DFT results

1. a-GaZnO (Ga:Zn = 1:5), Zn atom (bonded to 4 O; 3.97 Å from the defect) (the higher in coupling of 2 such) at an O vacancy (charge 0; the missing O was bonded to 1 Ga and 3 Zn; nearest metals Zn at 1.4 Å, Zn at 1.8 Å, Zn at 1.9 Å, Ga at 3.0 Å and Zn at 3.4 Å): LAK on r2SCAN geometries (remark: such values missed their lab check; a learned potential made the glass; includes a lasting rearrangement of the glass) electric quadrupole interaction constant C_Q(⁶⁷Zn) -11.7 MHz
2. wet-etch step in which HF₂⁻ breaks the Ge-Ge bond of Ge(OH)-Ge at a corner of a ten-atom germanium cluster terminated by H (cluster model of the (111) Ge face), in aqueous solution, microsolvated by 3 extra waters, 1 mol/L etchant, associative route: r2SCAN-D4/SMD//B3LYP-D4 (remark: this method missed its lab check; in ωB97M-V/SMD it lies below a neighboring minimum, so is no barrier from that side) relative free energy of TS3 (2 H transfers, 25 °C, isolated reactants = 0) 112.5 kJ/mol, G(TS4) − G(separated reactants) for H transfer at 25 °C 110.4 kJ/mol
3. monoclinic ZrO₂, zirconium-site magnesium paired with hydrogen at an interstitial site (Mg(Zr)–Hᵢ), charge 0, spin 1/2, about C1 symmetry, nucleus: Zr with 7 O at 2.08 to 2.19 Å, 2.08 Å from the atom with the most spin: hybrid DFT (HSE06) (remark: this charge is never the stable one; the isotropic part lacks core polarization) anisotropic component (A∥ − A_iso)/2 of the ⁹¹Zr hyperfine tensor -0.59 MHz
4. single Mn adatom on monolayer WS₂ under 1.5% of biaxial tension: rev-vdW-DF2 (remark: the same calculation in r2SCAN+rVV10 missed its lab check on barriers; a closer site of lower spin may have been missed; functionals disagree on its spin) hopping diffusion barrier E_hop along the lowest-barrier direction 0.201 eV
5. TiSi₂O₆ in non-crystalline form, one CO molecule, energetically preferred site in one glass model, centered 2.5 Å from the nearest atom of the unperturbed network, closest approach C–Ti at 2.41 Å, guest at rest: r2SCAN+rVV10 (remark: a learned potential made the glass; bonds of the glass change; counted from a lower form of the glass) harmonic vibrational frequency of the guest's highest mode with the glass atoms frozen 2220 cm-1, harmonic vibrational frequency of the guest's 2nd highest mode with the glass atoms frozen 340 cm-1, 3rd highest harmonic eigenfrequency of the guest with the glass immobilised 260 cm-1, rigid-host harmonic frequency ω of guest mode 4 (in descending order of frequency) 190 cm-1, rigid-host harmonic frequency ω of guest mode 5 (in descending order of frequency) 170 cm-1, rigid-host harmonic frequency ω of guest mode 6 (in descending order of frequency) 80 cm-1
6. amorphous In-Ga-Zn oxide (In:Ga:Zn = 1:3:6), O atom (bonded to 1 In, 1 Ga and 1 Zn; to 1 In, 1 Ga and 2 Zn without the defect; 3.40 Å from the defect) at an O vacancy (charge +2; the missing O was bonded to 3 In and 1 Zn; nearest metals Zn at 2.4 Å, In at 2.4 Å, In at 2.5 Å, In at 2.7 Å and In at 2.9 Å): HSE06 on r2SCAN geometries (remark: such values missed their lab check; a learned potential made the glass; includes a lasting rearrangement of the glass) ¹⁷O quadrupolar coupling constant C_Q 5.09 MHz
7. Al₃Ru₂ (I4/mmm), potassium diffusion via vacancies, substitutional on the Al site, paired with V_Al: optB86b-vdW on r2SCAN geometries (remark: not checked against measurements; an upper bound; activation energies built on it missed their lab check) migration barrier within the (001) plane 1.88 eV, upper bound on the barrier to 3D long-range migration, Em 3.78 eV
8. HfN (Fm-3m), free-standing 0.44 nm diameter [100] nanowire, 6 atoms per repeat, as Hf3N3, 300 K, current along the wire: DFT (r2SCAN) (remark: not checked against measurements; magnetic here, unlike the bulk, perhaps spuriously; another spin state competes) conductance in the ballistic limit 1.40 G₀, conductance per unit cross-section in the ballistic limit 0.713 ×10¹⁵ S/m², Sharvin conductance per unit area relative to the bulk value 0.666, CRTA conductivity divided by the bulk value at identical τ 0.330, fraction of the ballistic conductance carried by the more conductive spin channel 64 %
9. In solute at the Σ13 (314̄0)/[0001] symmetrical tilt grain boundary of hcp Ru, A = 0.83 nm² per solute: RPBE (remark: the same calculation in r2SCAN missed its lab check) impurity segregation energy from substitutional solution in bulk ruthenium, energetically most favourable site (negative if bound) -1.35 eV
10. polar orthorhombic (Pca21) HfO2 with N on 1.56% of the anion sites and F on 1.56% of the anion sites, stress-free, Hf32O62NF cell, uniform polarization reversal through the tetragonal structure: HSE06 on r2SCAN+rVV10 geometries theoretical band gap (at the transition state) 5.8 eV
11. the reaction cyclo[C(CH2CH3)(SiH)CHCHCHCH]* → cyclo[C(CH2CH3)(Si)CHCHCHCH]* + H* on Co/Si-terminated CoSi2(110): RPBE//rev-vdW-DF2 (remark: not checked against measurements) energy of reaction with all species adsorbed separately -0.37 eV
12. a free-standing (100) film of 4 cation layers cut from cubic (fluorite, Fm-3m) CeO2, bare: r2SCAN+rVV10 (remark: not checked against measurements) avg. bond length (cation layer no. 1 from the surface, top/bottom avg.) 2.239 Å, avg. bond length (cation layer no. 2 from the surface, top/bottom avg.) 2.327 Å